hybrid DFT (HSE06) gives AlSbO4 [Pnc2] a calculated band gap of 4.10 eV.

hybrid DFT (HSE06) predicts that RbReO2Cl4 [P1] has a calculated least direct gap of 2.48 eV.